Within isotropic Eliashberg theory in PBEsol, Nb3Si2 (niobium silicide) [P4/mbm] is found to have a superconducting critical temperature Tc from the isotropic Eliashberg equations of 5.2 K.

CsCuCdI6 [P2] was studied in r2SCAN+rVV10 with independent particles and HSE06's gap, where absorption reaches 1 per μm (remark: by direct transitions alone, 0.03 eV above the indirect gap), where its E(α = 1 μm⁻¹) equals 1.80 eV.

Within DFT-LDA, UBC [Cmcm] is found to have a TDDFT absorption depth at 30.4 nm of 17.4 nm, a TDDFT absorption depth at 58.4 nm of 8.8 nm, a reflectance at a wavelength of 30.4 nm from time-dependent density functional theory of 2.77 % and a reflectance at a wavelength of 58.4 nm from time-dependent density functional theory of 13.6 %.

Ca3In2Si3O12 [Ia-3d] was studied in r2SCAN, of the electrons alone, at long wavelengths, where its real part of the refractive index equals 1.797 and its birefringence Δn equals 0.000. As measured, it has a refractive index of 1.775 (at 589 nm).